First-principles data

| crystal | space group | system | method | remark | equilibrium E_a for interstitial diffusion from the ground-state site, Ta-rich [eV] | equilibrium E_a for interstitial diffusion from the ground-state site, N-rich [eV] |
|---|---|---|---|---|---|---|
| hexagonal tantalum(III) nitride (TaN) | P6̄2m | Fe impurity, chemical potentials bounded by the elemental phases or spontaneous vacancy formation, competing compounds not considered | DFT-r2SCAN | not checked against measurements; may not be converged with the cell's size; this route is in doubt | 5.94 | 8.64 |